* ordered AlAs<sub>0.5</sub>P<sub>0.5</sub> (No. 160), (1+1) SL: DFT-PBEsol transverse elastic wave velocity in the polycrystal 3.724 km/s, θ<sub>D</sub> from elastic constants 442.8 K
* GaInPAs (No. 25), (1+1) SL: DFT-r2SCAN transverse elastic wave velocity in the polycrystal 2.819 km/s, θ<sub>D</sub> from elastic constants 322.7 K